First-principles data

| compound | space group | theory | remark | me* [m_0] |
|---|---|---|---|---|
| monoclinic Ag2Y2Te3S | Cm, #8 | GGA-PBEsol | - | 0.68 |
| monoclinic Ga4TeS3 | Cm, #8 | rVV10 | - | 0.14 |
| monoclinic NbTaAlLaO8 | P2, #3 | TASK | doubtful | 4.74 |
| monoclinic Zn2Cd3TeSe4 | Cm, #8 | WC | - | 0.06 |